First-principles data

We ran RPBE on rescaled r2SCAN geometries on a free-standing 1.19 nm thick (110) film of cubic AlSc (Pm-3m, no. 221) (5-layer slab) and found that its density of states at the Fermi level is 0.582 states/(eV atom). We ran PBEsol on randomly placed Ti atoms on W sites in cubic W (wolfram) (Im-3m, no. 229) (concentration of 3.0 per 100 host sites) and found that its density of states at the Fermi level is 0.42 states/(eV atom).